Computed values

PBE run on tin dioxide (SnO₂) in No. 152 finished: formation energy = -1.2 eV/atom; vs lab value: SnO2 (rutile, P42/mnm): formation enthalpy -138.8 kcal/mol
LDA run on CaCdLi₁₀ in No. 191 finished: formation energy = 0.1 eV/atom
PBE+U run on La₄Fe₃O₁₀ in No. 139 finished: formation energy = -2.9 eV/atom
AM05 run on SrPbF₄ in No. 129 (remark: doubtful: it includes the strain energy of another functional's geometry) finished: formation energy = -2.9 eV/atom